DFT results

Task: estimate the optB88-vdW//rev-vdW-DF2 result for cyclo[CCCH(O)CHCHCH](ads) on Ir(211) (remark: the same calculation in rev-vdW-DF2 missed its lab check).
Answer: formation energy taking H2O(g), CH4(g) and H2(g) as reference states 6.15 eV

Q: What does DFT-r2SCAN give for a Si vacancy near the HfO2/Si(001) interface (0.3 Å into the Si from interface 1, the upper (001) face of Si against HfO2, at a site bonded to 2 O + 2 Si, Fermi level at the VBM of Si, against Si) (remark: one site in one model; includes a wider rearrangement of the stack; not checked against measurements)?
A: The ΔEf, charge state 0 is 2.75 eV.